Calculated properties

Bi6O8ICl in I4/mmm by MS1 (remark: doubtful: it includes the strain energy of another functional's geometry) -> mixing enthalpy with respect to P4/mmm Bi3O4I and P4/mmm Bi3O4Cl 5.427 meV atom⁻¹